First-principles data

Calculations on TaNb4Mo in Cmmm, #65 with PBEsol yield a density of states within about 0.2 eV of the Fermi level of 1.180 states/eV per atom.
With r2SCAN-L, we obtain for FePt2Pd in P4/mmm, #123 (remark: not the ground state) a density of states within about 0.2 eV of the Fermi level of 0.770 states/eV per atom, a mean Fermi velocity of 4.928 10⁵ m/s, a spin polarisation near the Fermi level of -23.78 % and a largest spin moment on one atom of 3.125 μB.
With optB88-vdW, we obtain for Sb4SSe5 in C2/m, #12 a density of states within about 0.2 eV of the Fermi level of 0.123 states/eV per atom.
With HSE06, we obtain for WMoRuNi in Pmmm, #47 a density of states within about 0.2 eV of the Fermi level of 0.403 states/eV per atom and a mean Fermi velocity of 6.855 10⁵ m/s.
With r2SCAN+SOC, we obtain for In3BN2P2 in P-4m2, #115 (+1.5% (001) biaxial strain) a density of states within about 0.2 eV of the Fermi level of 0.079 states/eV per atom, an energy relative to the unstrained cell of 3.614 meV/atom and a mean in-plane stress, positive in tension of 2.279 GPa.
With HSE06, we obtain for Mn2InP2 in Cmmm, #65 (keeping the Mn2InB2 lattice) a density of states within about 0.2 eV of the Fermi level of 0.254 states/eV per atom.
Calculations on RhIr3 in Cmmm, #65 with HSEsol+SOC yield a density of states within about 0.2 eV of the Fermi level of 0.765 states/eV per atom and a mean Fermi velocity of 7.016 10⁵ m/s.
With WC, we obtain for ScPt2Si2 in I4/mmm (on the lattice of ScNi2Si2) a density of states within about 0.2 eV of the Fermi level of 0.416 states/eV per atom.